Compound & Space group & System & Functional & Result \\
\hline
Mg3Y3IrZn2 & P-62m & (10-10) surface, 6.2 Å film & r2SCAN+SOC & electronic density of states near the Fermi level (within about 0.2 eV) 0.929 states/eV per atom \\
rhombohedral NiSrSi$_{2}$ & #160 & - & r2SCAN meta-GGA & electronic density of states near the Fermi level (within about 0.2 eV) 0.307 states/eV per atom; Fermi-surface average of v$_{F}$ 4.857 10⁵ m/s \\
tetragonal AlIn$_{4}$As$_{4}$Sb & #119 & Cd dopant on an Al site (CdAl), on 1 of 5 sublattice sites & HSE06 hybrid DFT & theoretical maximum gap around the Fermi energy 0.481 eV; theoretical HOMO-LUMO gap 0.000 eV \\
(100) tetragonal NiCuSrP$_{2}$ surface & #119 & film 6.0 angstroms in thickness & HSEsol & theoretical bandgap 0.00 eV \\
CaTiIr2Ge & I-4m2 & neutral Ti-on-Ca antisite, 25-atom cell, from the pure elements & PET-OMAD-S (machine-learned potential) & formation enthalpy 1.35 eV \\
monoclinic CrTa$_{2}$S$_{6}$ & #12 & 2D slab, 1-layer & HSE06+D3(BJ) & theoretical bandgap 0.00 eV \\
tetragonal ZnSr$_{2}$Te$_{2}$F$_{2}$ & #115 & O dopant on a F site (OF) (site 2 of 2), on 1 of 8 sublattice sites & r2SCAN meta-GGA & substitution energy E$_{sub}$ 2.50 eV \\
cubic NiAc$_{2}$MgO$_{6}$ & #225 & N dopant on an O site (NO), on 1 of 24 sublattice sites & r2SCAN meta-GGA & net spin magnetic moment per cell 1 μ_B; largest local magnetic moment (spin contribution) 0.616 μ_B \\